Compound  Case  Method  Remark  out-of-plane polar cation–anion displacement δ$_{z}$ in cation plane 2 [Å]  out-of-plane polar cation–anion displacement δ$_{z}$ in cation plane 3 [Å]  out-of-plane polar cation–anion displacement δ$_{z}$ in cation plane 4 [Å]  out-of-plane polar cation–anion displacement δ$_{z}$ in cation plane 5 [Å]  out-of-plane polar cation–anion displacement δ$_{z}$ in cation plane 6 [Å]  out-of-plane polar cation–anion displacement δ$_{z}$ in cation plane 7 [Å]
(001)-oriented polar orthorhombic Hf$_{0.5}$Zr$_{0.5}$O$_{2}$ (space group Pca2_1) between short-circuited (110)-oriented molybdenum electrodes  8 cation monolayers, chemically ordered alloy, epitaxially strained bcc Mo, ideal abrupt monodomain, nonpolar reference cubic fluorite, P up from the bottom to the top electrode, single interstitial O between cation planes 4 and 5 (from the bottom), one per 79 Å² of cell area, charge-neutral, planes counted from the interface P points away from (the bottom)  r²SCAN+rVV10  not checked against measurements  0.27  0.28  0.31  0.33  0.28  0.28
(001)-oriented polar orthorhombic ZrO$_{2}$ (space group Pca2_1) between short-circuited nitrogen-terminated TiN(111) electrodes  film of 8 cation layers, rocksalt TiN strained to the film lattice, monodomain with sharp interfaces, P relative to cubic fluorite, layers numbered from one interface to the other in the direction of P  r²SCAN+rVV10  not checked against measurements; an electrode reconstructed  0.37  0.37  0.38  0.38  0.40  0.41